BEEF-vdW gives cubic Yb2Ti2O7 (space group Fd-3m, #227) a formation energy of -3.03 eV per atom.
optB88-vdW gives C15 HfZn2 a formation energy of -0.20 eV per atom.
HSE gives monoclinic Li2In2SiS6 (space group Cc, #9) a formation energy of -0.98 eV per atom.
vdW-DF-cx predicts that cubic Mg2Sn has a formation energy of -0.21 eV per atom. When Mg2Sn (Fm-3m) is measured, the formation enthalpy is -76.57 kJ/mol.
HSE gives monoclinic SnNb2O6 (space group C2/c, #15) a formation energy of -2.43 eV per atom.
BLYP predicts that C15 ZrFe2 (space group Fd-3m) has a formation energy of -0.28 eV per atom. In the lab, ZrFe2 (Fd-3m) shows a formation enthalpy of -75 kJ/mol, or -0.26 eV/atom.
revPBE gives brannerite-type MgV2O6 (remark: it relaxed far from the starting structure) a formation energy of -2.38 eV per atom. In the lab, it shows a formation enthalpy of -526.19 kcal/mol (298 K).
HSEsol gives body-centered orthorhombic BeH2 a formation energy of -0.10 eV per atom. When BeH2 (phase not stated) is measured, the formation enthalpy is -19.3 kJ/mol.
HSE06+D3 predicts that beta-AgI (space group P63mc) has a formation energy of -0.27 eV per atom. Measurements on it find a formation enthalpy of -61.8 kJ/mol (iodargyrite, 298 K).
r²SCAN predicts that C15 LuRh2 (space group Fd-3m) has a formation energy of -0.79 eV per atom.
BLYP predicts that orthorhombic K2PdSe10 (space group Pbam, #55) (remark: it relaxed far from the starting structure) has a formation energy of -0.41 eV per atom.
r²SCAN+U predicts that hexagonal BaFe12O19 (space group P63/mmc, #194) has a formation energy of -1.81 eV per atom.
HSEsol predicts that orthorhombic RbCuZrS3 (space group Cmcm, #63) has a formation energy of -1.47 eV per atom.
r²SCAN+D4 predicts that tetragonal WSi2 (space group I4/mmm) has a formation energy of -0.35 eV per atom. Measurements on it find a formation enthalpy of -22.2 kcal/mol (298 K).
B3LYP predicts that tetragonal Gd2CuO4 (space group I4/mmm, #139) has a formation energy of -2.87 eV per atom.
revPBE+D3 gives Cs2W3O9(TeO3) (space group P63) a formation energy of -1.93 eV per atom.